Calculated properties

[r2SCAN+U] MgNb2V2O8 (space group #5): nearest neighbours (Nb–O) = 1.86 Å, nearest neighbours (Mg–O) = 1.98 Å, nearest neighbours (V–O) = 2.05 Å
[DFT-r2SCAN] Hf4CrZn3 (space group P4/mmm): absorption of a small sphere in water (400 to 700 nm) = 12 μm²/μm³, absorption of a small sphere in water (700 to 1350 nm) = 4.4 μm²/μm³
[DFT-r2SCAN] Y12Rh6Sn (space group #204): nearest neighbours (Rh–Rh) = 2.50 Å, nearest neighbours (Y–Rh) = 2.66 Å, nearest neighbours (Y–Sn) = 3.55 Å
[DFT-r2SCAN] AgAu4Ge (space group Amm2): resistivity times mean free path along worst axis = 15.4 ×10⁻¹⁶ Ω m²
[DFT-r2SCAN] Hf2ZrCo4Si4 (space group #71): energy of formation = -0.8 eV per atom
[DFT-r2SCAN] Nb3AsSe3 (space group #176): absorption of a small sphere in water (400 to 700 nm) = 15 μm²/μm³, absorption of a small sphere in water (700 to 1350 nm) = 5.8 μm²/μm³
[r2SCAN+U+rVV10] Co2(CO3)Cl2 (space group #11): mean electron mass = 38.00 electron masses
[DFT-r2SCAN] CeOs2B2 (space group #70): electrons per atom (filled shells, B 2p) = 2.4, band centre from the Fermi level (filled shells, B 2p) = -3.79 eV